Computed values

Within PBEsol + non-self-consistent spin-orbit coupling on rescaled r²SCAN geometries, a free-standing (111) slab, 1.37 nm thick, of Mo in Im-3m, No. 229 (15-layer slab) is found to have a density of states at the Fermi level of 0.758 states/(eV atom). Within DLPNO-CCSD(T)/CBS//B3LYP-D4 plus ωB97M-V/SMD solvation, the aqueous cleavage of the Si-Cl bond of SiH2(SiH3)-Cl (a cluster model of silicon after a halogen's etch) by acid hydrolysis with H3O⁺ (3 further explicit waters, etchant at 1 mol/L, associative path) (remark: this method missed its lab check; probably too high, as the hydronium must stay beside the bond) is found to have a Gibbs energy barrier at 25 °C (largest rise from the reactants or any minimum reached first) of 77.9 kJ/mol and a log10 of the Eyring rate per bond in s⁻¹ (25 °C, 1 mol/L of etchant) of -0.9. an originally pristine β-phase Si3N4(10-10) surface that has adsorbed 6.8 HF per square nanometer (surface area of 1.32 nm² per cell) was studied in r²SCAN+rVV10 (remark: a rebuilt layer, which a real surface needn't reach), where its mean Bader charge before the modification (lifted surface N bonded to 3 H of the added atoms) equals -2.28 e and its mean Bader charge after the modification (lifted surface N bonded to 3 H of the added atoms) equals -1.09 e. N in place of O at the 180° domain wall on (010) in polar orthorhombic (Pca21) HfO2 (with the tetragonal pattern kept and the polar layers in register, at -1% biaxial strain across the polar axis, charge -1, defect at (0.25, 0.75, 0.25) of the non-polar parent's cell, 3-fold O site, one defect per 53 Å² of wall, wall moving with oxygen staying in its cation tetrahedron) was studied in r²SCAN+rVV10 (remark: not checked against measurements; the wall slides freely from some places; uncorrected for its images' field, which can attract the wall), where its highest overall climb for the wall to pass the defect (easier direction) equals 0.466 eV and its highest overall climb for the wall to pass the defect (harder direction) equals 0.467 eV. Within transition-state theory on rev-vdW-DF2//r²SCAN+rVV10, tetrakis(tert-butoxo)hafnium adsorbed on hydroxylated monoclinic ZrO2(-111), with 4.5 bridging OH per nm² (1.33 nm² cell, gas at 10 Pa) (remark: not checked against measurements; includes a rearrangement of the surface) is found to have a log10 of the equilibrium fractional coverage by the intact molecule, ignoring reactions (250 °C) of -2.4. Within B3LYP-D4/C-PCM, the third transition state in the aqueous cleavage of the Ge-Si bond of Ge(OSiH3)3-SiH3 (a cluster model of SiGe under its native oxide) by OH⁻ (3 further explicit waters, etchant at 1 mol/L, associative path; at this point: H transfer) is found to have a Ge-Si distance (bond to the leaving group) of 3.963 Å and a magnitude of the imaginary frequency of 720 cm-1. Within LDA, polar orthorhombic (Pca21) HfO2 with La on 3.12% of the cation sites, Sc on 3.12% of the cation sites and compensating vacancies on 1.56% of the O sites (stress-free, one quasi-random Hf30LaScO63 cell, uniform polarization reversal through the tetragonal structure) (remark: the same calculation in r2SCAN+rVV10 missed its lab check; the tetragonal structure is distorted; real films switch at far lower fields) is found to have an intrinsic coercive field from the path's steepest slope (forward) of 18.9 MV/cm and an intrinsic coercive field from the path's steepest slope (backward) of 14.0 MV/cm. Within transition-state theory with Eckart tunneling on r²SCAN-D4//ωB97X-D3(BJ), the homogeneous gas reaction CrO2Cl2 + H2 → Cr(OH)2Cl2 (addition route) (remark: not checked against measurements; needs a change of spin, so may be far slower; may be far slower at low pressure; a path in another spin may be far faster) is found to have a log10 of the rate constant in cm³ molecule⁻¹ s⁻¹ (100 °C, singlet path, high-pressure limit) of -27.7, a log10 of the rate constant in cm³ molecule⁻¹ s⁻¹ (200 °C, singlet path, high-pressure limit) of -24.8, a log10 of the rate constant in cm³ molecule⁻¹ s⁻¹ (300 °C, singlet path, high-pressure limit) of -22.8 and a log10 of the rate constant in cm³ molecule⁻¹ s⁻¹ (400 °C, singlet path, high-pressure limit) of -21.3.